Computed values

compound, system, method, remark, segregation energy from the same sort of site in bulk NiSi (negative if bound) (most stable site) [eV]
Co substituting for Ni at the (011) twin boundary in MnP-type NiSi, 1.51 solute atoms per nm², DFT-r2SCAN, not checked against measurements; the solute's site lies off the boundary plane, -0.02